DFT results

Br6CuMn (space group P-1) / r2SCAN+U+rVV10 / V/N 27.5 Å^3/atom
AuGaTe2 (space group Ibam) / r2SCAN+rVV10 / V/N 28.6 Å^3/atom
BaFe4InO7 (space group P2_1) / r2SCAN+U / V/N 13.4 Å^3/atom
ScTeZn (space group R-3m) / r2SCAN+rVV10 / V/N 25.5 Å^3/atom